hexagonal SrPdP in P-6m2, No. 187 / GGA-PBEsol / volume 21 Å³/atom